Calculated properties

crystal, symmetry, case, theory, electronic density of states near the Fermi level (within about 0.2 eV) [states/eV per atom]
(100) ZrPd2Au surface, "I4/mmm, #139", thickness t = 8.1 Å, PBEsol, 0.816